Simulation summary

the gas-phase reaction ReI3 → ReI2 + I was studied in PBE0-D3(BJ), where its Re-I bond length to the leaving ligand in the reactant equals 2.571 Å, its total bond order to the leaving ligand (Wiberg-Mayer analysis) equals 1.01, its relaxed force constant of the dissociating bond equals 164 N/m, its Σq_Bader over the atoms of the leaving ligand, reactant state equals -0.29 e and its De (frozen fragment geometries) equals 263 kJ mol⁻¹.